Simulation summary

BEEF-vdW + harmonic transition-state theory on rescaled rev-vdW-DF2 geometries and vibrations gives inward diffusion of O at the ferromagnetic Co(0001) surface (2.1 O atoms/nm², from the lowest-energy site within 2.15 Å below the surface to the lowest-energy site at a depth of 2.15–4.3 Å) a log10 of the rate constant in s⁻¹ (200 °C) of -5.2, a log10 of the rate constant in s⁻¹ (300 °C) of -2.1 and a log10 of the rate constant in s⁻¹ (400 °C) of 0.1. ωB97X-D3(BJ) gives the first-order saddle point on the gas-phase protolysis pathway from GaF3 + HCOOH to Ga(HCOO)F2 + HF (via the spin-singlet route) a H-F distance (forming bond) of 0.95 Å and a H-F Mayer bond order (forming bond) of 0.88. r2SCAN+rVV10 predicts that bis(ethylcyclopentadienyl)ruthenium adsorbed on a full inhibitor layer of methoxytrimethylsilane (bound by SiMe3(OMe) → SiC4H11O* + ½ H2; 2.5 per nm²), less one molecule per cell, on pristine Ru(0001) (1.57 nm² supercell) has a shortest distance from the molecule's C to the surface's Ru of 2.65 Å, a height of the precursor's Ru above the undisturbed layer's top heavy atom of 0.2 Å and a net Bader charge of the adsorbed molecule of 0.01 e. r²SCAN predicts that an O vacancy with one H inside, in amorphous InZnO (cation ratio In:Zn = 1:2) (q = -1, d(H–Zn) = 1.61 Å, 1.87 Å, d_min(H···O) = 2.53 Å) (remark: a learned potential made the glass; this method's wavenumbers just missed their lab check) has a highest harmonic wavenumber of H of 1572 cm-1 and a Bader charge of H of -0.44 e.